Simulation summary

When silver gold thallium oxide (AgAuTl2O4) [P-6m2] is calculated with DFT-PBEsol, the V/N is 16 A^3/atom.
We ran vdW-DF-cx on InBN2 [P3m1] and found that its calculated E_gap is 0.8 eV.
When MgZnTe2 [P-4m2] is calculated with GW (G0W0@PBEsol), the calculated E_gap is 2.6 eV.
When rock-salt HfN is calculated with DFT-r2SCAN, the average DOS within approximately ±0.4 eV of the Fermi level is 0.288 states/eV per atom.
When aluminum gallium phosphide (AlGaP2) [P-4m2] (2:2 superlattice) is calculated with PBE+D3, the V/N is 21 A^3/atom.
When cubic RbMgF3 is calculated with DFT (LDA), the CBM effective mass is 0.47 m0.
When TiSiGe2 [P-4m2] (3:3 superlattice) is calculated with DFT-PBE, the ρ_calc is 3.909 g/cm³, the mean nearest-neighbor separation is 2.461 angstrom, the unit-cell edge length a is 3.974 angstrom, the unit cell dimension c is 17.85 angstrom, the average nearest-neighbor distance around Si (CN = 4) is 2.430 angstrom and the average nearest-neighbor distance around Ti (CN = 4) is 2.537 angstrom.
We ran DFT-r2SCAN on intermetallic AgIn [C2/m] and found that its enthalpy of formation is 0.0 eV/atom.
When Hg2TeSe [P3m1] (2:2 superlattice) is calculated with PET-OMAD-S+D3(BJ) (machine-learned potential), the V/N is 31 A^3/atom.
When HfCo2Si [P4/mmm] is calculated with DFT-r2SCAN, the average DOS within approximately ±0.4 eV of the Fermi level is 0.592 states/eV per atom.
We ran TPSS on hafnium molybdenum nitride (HfMoN2) [P-6m2] and found that its calculated E_gap is 0.0 eV.
When SnTiSi2Ge4 [P-42m] (1:1 superlattice) is calculated with GFN1-xTB (tight binding), the V/N is 24 A^3/atom.